{"compound": "InMnF4", "space_group": "P-43m", "method": "DFT-LDA", "remark": "not the ground state", "net moment [μB/atom]": 0.71}
{"compound": "MnPSe3 (manganese selenophosphate)", "space_group": "R-3, no. 148", "method": "HSE06 hybrid DFT", "net moment [μB/atom]": 0.00}
{"compound": "thortveitite-type Mn2P2O7", "space_group": "C2/m", "method": "DFT (PBE)", "net moment [μB/atom]": 0.91}
{"compound": "Ni20B6Sn3", "space_group": "Fm-3m, no. 225", "method": "DFT (PBEsol)", "remark": "doubtful", "net moment [μB/atom]": 0.03}
{"compound": "Cr2O3 (chromic oxide)", "space_group": "R-3c, no. 167", "method": "optB86b-vdW", "remark": "not the ground state", "net moment [μB/atom]": 1.20}
{"compound": "MgFeTi4O8", "space_group": "F-43m, no. 216", "method": "DFT (PBEsol)", "remark": "doubtful", "net moment [μB/atom]": 0.20}
{"compound": "CrTaS4", "system": "ultrathin sheet", "method": "DFT (PBE)", "remark": "not the ground state", "net moment [μB/atom]": 0.45}
{"compound": "LaEuO3", "space_group": "P3m1, no. 156", "method": "DFT (PBE)", "net moment [μB/atom]": 1.20}
{"compound": "hetaerolite (zinc manganese oxide)", "system": "-1.2% uniaxial strain along [001]", "method": "DFT (PBEsol)", "remark": "not the ground state", "net moment [μB/atom]": 1.14}
{"compound": "VNbO4", "space_group": "Imm2, no. 44", "method": "TPSS", "net moment [μB/atom]": 0.33}
{"compound": "Li3CoB3O7", "space_group": "P-1, no. 2", "method": "PBE+U", "net moment [μB/atom]": 0.00}
{"compound": "CrTi4NbN6", "space_group": "P-3m1, no. 164", "system": "+1% uniaxial strain along [0001]", "method": "DFT (PBEsol)", "remark": "doubtful", "net moment [μB/atom]": 0.18}
{"compound": "Mn6AlGaC2", "space_group": "Fm-3m, no. 225", "method": "optB88-vdW", "net moment [μB/atom]": 0.77}
{"compound": "MoReSe3Te", "space_group": "P3m1, no. 156", "system": "at 3 GPa", "method": "r2SCAN meta-GGA", "net moment [μB/atom]": 0.16}
{"compound": "Cu2NiSe3", "space_group": "P-6m2, no. 187", "method": "DFT (PBE)", "net moment [μB/atom]": 0.10}
{"compound": "VS2", "system": "sheet", "method": "DFT (PBE)", "net moment [μB/atom]": 0.32}